Computed values

| Formula | Symmetry | Case | Method | Remark | Result |
|---|---|---|---|---|---|
| CTi2Tl MAX phase | - | carbon-site silicon (Si_C), 1 in 8 | SG4 | - | substitution energy 2.80 eV |
| CdF6MgRb2 | Fm-3m | neutral fluorine monovacancy (V_F), 30-atom cell | hybrid DFT (HSE06) | - | computed widest gap near the Fermi level 4.484 eV; computed gap between filled and empty levels 1.041 eV; net spin moment of the cell 1 μB; largest spin moment on one atom 0.179 μB |
| Ge2S8SiSn | P2 | - | DFT (PBEsol) | - | volume 24.1 Å³/atom |
| RhRu4Sc5 | P4/mmm | - | optB88-vdW | doubtful: it includes the strain energy of another functional's geometry | formation energy -0.73 eV/atom |
| S5SeSn3 | Cm | - | PET-MAD-S 1.6+D3(BJ) (machine-learned potential) | - | bulk modulus 39 GPa |
| O4Sn3Zn | Amm2 | ultrathin sheet, 1 layer | DFT (r2SCAN) | - | hole mass (harmonic mean over directions) 5.194 m_e |
| CrVO4-type PVO4 | Cmcm | neutral P vacancy, 36-atom cell, from the pure elements | r2SCAN+D3(BJ)-ATM | not the ground state; doubtful: it includes the strain energy of another functional's geometry | formation energy 6.05 eV |
| LuTaO4 | C2/m | (001) surface, 13.4 Å film | r2SCAN+rVV10 | - | ionization energy 7.72 eV |